ScCuSi (P-62m): theory against experiment

### Lattice constant a
| source | value | notes |
|---|---|---|
| DFT (r2SCAN) | 6.383 Å | calculated |
| DFT-PBE | 6.425 Å | calculated |
| DFT-PBEsol | 6.319 Å | calculated |
| expt. | 6.426 Å | Fe2P type, X-ray powder diffraction |

### Lattice constant c
| source | value | notes |
|---|---|---|
| DFT-PBE | 3.949 Å | calculated |
| DFT-PBEsol | 3.905 Å | calculated |
| DFT (r2SCAN) | 3.934 Å | calculated |
| expt. | 3.922 Å | Fe2P type, X-ray powder diffraction |

### Density
| source | value | notes |
|---|---|---|
| DFT-PBE | 4.817 g/cm³ | calculated |
| DFT (r2SCAN) | 4.9 g/cm³ | calculated |
| DFT-PBEsol | 5.019 g/cm³ | calculated |
| expt. | 4.85 g/cm³ | Fe2P type, X-ray density, X-ray powder diffraction |